First-principles data

Ag3GeO4 [P-43n] was studied in r²SCAN, harmonic, where its highest phonon at Γ without the LO shift by r2SCAN equals 691 cm⁻¹, its most imaginary phonon (negative, or 0 if there is none) by r2SCAN equals -18 cm⁻¹, its lowest optical phonon at Γ (negative if imaginary) by r2SCAN equals -18 cm⁻¹, its top of the phonon spectrum by r2SCAN equals 697 cm⁻¹ and its lowest phonon among the waves that double the cell (negative if imaginary) by r2SCAN equals -14 cm⁻¹. LaPtAu2 [C2/c] was studied in r²SCAN, harmonic, where its highest phonon at Γ without the LO shift by r2SCAN equals 168 cm⁻¹, its most imaginary phonon (negative, or 0 if there is none) by r2SCAN equals -20 cm⁻¹, its lowest optical phonon at Γ (negative if imaginary) by r2SCAN equals 24 cm⁻¹, its top of the phonon spectrum by r2SCAN equals 168 cm⁻¹ and its lowest phonon among the waves that double the cell (negative if imaginary) by r2SCAN equals -20 cm⁻¹. tetragonal Li4ThGe2 [P42/mnm] was studied in r²SCAN, harmonic, where its highest phonon at Γ without the LO shift by r2SCAN equals 439 cm⁻¹, its lowest optical phonon at Γ (negative if imaginary) by r2SCAN equals 62 cm⁻¹, its top of the phonon spectrum by r2SCAN equals 445 cm⁻¹ and its lowest phonon among the waves that double the cell (negative if imaginary) by r2SCAN equals 25 cm⁻¹. Within r²SCAN, harmonic, rhombohedral Sr3Sc4O9 [R3] is found to have a highest phonon at Γ without the LO shift by r2SCAN of 732 cm⁻¹, a most imaginary phonon (negative, or 0 if there is none) by r2SCAN of -16 cm⁻¹, a lowest optical phonon at Γ (negative if imaginary) by r2SCAN of 41 cm⁻¹, a top of the phonon spectrum by r2SCAN of 732 cm⁻¹ and a lowest phonon among the waves that double the cell (negative if imaginary) by r2SCAN of -16 cm⁻¹.